Calculated properties

At the r²SCAN level, the (100) surface of Cu2IrWRe2S8 (I-42m) shows a surface formation energy of 0.81 J/m2.
At the r²SCAN level, the (1 1 0) surface plane of Li₆Mn₂ON₂S (Pc, No. 7) (remark: perhaps lowered by a distortion) shows a surface formation energy of 0.96 J/m2.
According to r²SCAN+rVV10, the (112̄0) surface plane of ZnInSbTe (R3m, No. 160) has a surface formation energy of 0.46 J/m2.
At the r²SCAN level, the (011̄2) surface plane of CoTiN₂ (P3m1, No. 156) shows a surface formation energy of 1.55 J/m2.
At the r²SCAN+U level, the (1 0 1̄) surface plane of MnSnO₄ (P2₁/c, No. 14) shows a surface formation energy of 1.41 J/m2.
At the r²SCAN level, the (2 0 1) surface plane of Li₈MnCr(PO₄)₂P₂ (P4̄, No. 81) (remark: perhaps lowered by a distortion) shows a surface formation energy of 1.00 J/m2.
According to r²SCAN, the (1 0 2̄) surface plane of Cu₄I₃Br (Pm, No. 6) (remark: perhaps lowered by a distortion) has a surface formation energy of 0.04 J/m2.
At the r²SCAN level, the (0 0 1) surface plane of chromium disilicide (CrSi₂) (Fddd, No. 70) (without spin polarization) shows a surface formation energy of 1.81 J/m2.
According to r²SCAN, the (1 0 1) surface plane of RbBaHgSb (P4/nmm, No. 129) has a surface formation energy of 0.30 J/m2.
According to r²SCAN, the (101̄0) surface plane of CuCr₄VS₈ (P3m1, No. 156) (remark: may be polar) has a surface formation energy of 0.84 J/m2.
According to r²SCAN+rVV10, the (102) surface of HgZnS2 (I-42d) has a surface formation energy of 0.51 J/m2.
According to r²SCAN, the (112̄1) surface plane of Zr₃Co₃GaGe₂ (P6̄2m, No. 189) has a surface formation energy of 1.85 J/m2.
At the r²SCAN+rVV10 level, the (1 1 1) surface plane of BiTaCl₈ (C2/c, No. 15) shows a surface formation energy of 0.13 J/m2.
According to r²SCAN, the (331) surface of Cu6GeWS8 (F-43m) (remark: may be polar) has a surface formation energy of 0.45 J/m2.
According to r²SCAN, the (0001) surface plane of Zr₂AgB₃ (P3̄m1, No. 164) has a surface formation energy of 0.82 J/m2.
At the r²SCAN+rVV10 level, the (001) surface of KSbTe2 (C2/c) (remark: perhaps lowered by a distortion) shows a surface formation energy of 0.22 J/m2.
According to r²SCAN, the (102) surface of Sr2CaSi2O7 (P-421m) (remark: perhaps lowered by a distortion) has a surface formation energy of 1.01 J/m2.
According to r²SCAN, the (100) surface of MgMn2Zn (F-43m) has a surface formation energy of 1.41 J/m2.
According to r²SCAN, the (213̄0) surface plane of Fe₃Bi (P6₃/mmc, No. 194) has a surface formation energy of 0.81 J/m2.
According to r²SCAN+rVV10, the (001) surface of C26H26O2N10S14 (P-1) has a surface formation energy of 0.15 J/m2.
According to r²SCAN+rVV10, the (1 1 3) surface plane of ZrNbFe₂Co₂AlSn (P4̄m2, No. 115) has a surface formation energy of 2.31 J/m2.
According to r²SCAN+U+rVV10, the (0 2 1) surface plane of FeWBr₃Cl₃ (Pmma, No. 51) (remark: perhaps lowered by a distortion) has a surface formation energy of 0.12 J/m2.
At the r²SCAN+U level, the (1 1 2̄) surface plane of Mn₃TiTc₂O₉ (Cc, No. 9) shows a surface formation energy of 1.33 J/m2.
According to r²SCAN, the (1 1 3) surface plane of Pd₉Pb (P4/mmm, No. 123) has a surface formation energy of 1.43 J/m2.